CoGaAl [P42/mmc] by TM → volume 14 Å³ per atom
orthorhombic Sc₂IrCoGa₄ [Amm2, orthorhombic], biaxially strained by -1% in the (001) plane by SCAN+rVV10 → density of states within about 0.2 eV of the Fermi level 0.643 states/eV per atom